## tetragonal RhPt2Al3 [No. 123]
SCAN results
density of states within about 0.4 eV of the Fermi level: 0.360 states/eV per atom

## rhombohedral ordered Cd0.75Hg0.25S0.5Se0.5 [No. 160], +2.25% shear strain between [0001] and [11-20]
Stillinger-Weber (force field) results
lowest optical phonon at the zone centre (negative if imaginary): 43.84 cm⁻¹

## rhombohedral YNiSi2 [No. 166]
hybrid DFT (HSE06) results
volume: 16.4 Å³/atom

## cubic ScIr2In [No. 225]
hybrid DFT (HSE06) results
density of states within about 0.2 eV of the Fermi level: 0.086 states/eV per atom